Computed values

| crystal | system | theory | remark | ¹⁷O C_Q [MHz] | quadrupolar asymmetry |
|---|---|---|---|---|---|
| glassy InGaZnO4 | O atom (neighbours Ga at 1.82 Å (which has 4 O), Ga at 1.86 Å (4 O), In at 2.23 Å (6 O); 2.54 Å from the defect) at an O vacancy holding one H (charge +1; as H on metal; the missing O was bonded to 1 In, 1 Ga and 2 Zn; nearest metals Ga at 2.0 Å, Zn at 2.2 Å, Zn at 2.4 Å, In at 3.0 Å and Ga at 3.1 Å) | LAK on r²SCAN geometries | such values missed their lab check; a learned potential made the glass | 4.91 | 0.56 |